Simulation summary

According to MACE-MPA-0 (machine-learned potential), In6PAs4Sb (R3) has a formation energy of -0.22 eV/atom.